{"formula": "MgFe₅O₉", "sg": "P1̄, triclinic", "xc": "r²SCAN+U", "enthalpy of formation [eV per atom]": -1.78}
{"formula": "Ag₃Sc₂V₃O₁₂", "sg": "Ia3̄d, cubic", "xc": "r²SCAN", "enthalpy of formation [eV per atom]": -2.37}
{"formula": "MgCd₂Te₃", "sg": "Imm2, orthorhombic", "xc": "HSE06", "enthalpy of formation [eV per atom]": -0.74}
{"formula": "Mg4SnGe11Se24", "sg": "R3", "xc": "r²SCAN+rVV10", "enthalpy of formation [eV per atom]": -0.50}
{"formula": "ScTi4N4", "sg": "P2/c", "xc": "r²SCAN", "enthalpy of formation [eV per atom]": -1.84}
{"formula": "Li7Zr16N24", "sg": "Pmmm", "xc": "r²SCAN", "enthalpy of formation [eV per atom]": -1.66}
{"formula": "PbCdTeO₆", "sg": "P3̄1c, trigonal", "xc": "r²SCAN", "enthalpy of formation [eV per atom]": -1.05}
{"formula": "VRh₂Al₄", "sg": "I4/mmm, tetragonal", "xc": "r²SCAN", "enthalpy of formation [eV per atom]": -0.73}
{"formula": "Ga₂Sn₂S₅", "sg": "Pna2₁, orthorhombic", "xc": "r²SCAN", "enthalpy of formation [eV per atom]": -0.69}
{"formula": "BaNb₃Te₃", "sg": "P2₁/m, monoclinic", "xc": "r²SCAN+rVV10", "enthalpy of formation [eV per atom]": -0.91}
{"formula": "AgAuInGaO4", "sg": "P2/c", "xc": "HSE06", "enthalpy of formation [eV per atom]": -1.13}
{"formula": "MgHfNb₇C₆As₄", "sg": "Pm, monoclinic", "xc": "r²SCAN", "enthalpy of formation [eV per atom]": -0.62}
{"formula": "IrPt₁₄CuSi₈", "sg": "P4̄2m, tetragonal", "xc": "OFR2", "enthalpy of formation [eV per atom]": -0.67}
{"formula": "CoIr2", "sg": "Immm", "xc": "r²SCAN", "enthalpy of formation [eV per atom]": 0.05}
{"formula": "TiGe", "sg": "Cmcm, orthorhombic", "xc": "r²SCAN", "enthalpy of formation [eV per atom]": -0.63}
{"formula": "Cs₅Na₁₃(BO₃)₆", "sg": "P1, triclinic", "xc": "r²SCAN", "enthalpy of formation [eV per atom]": -2.12}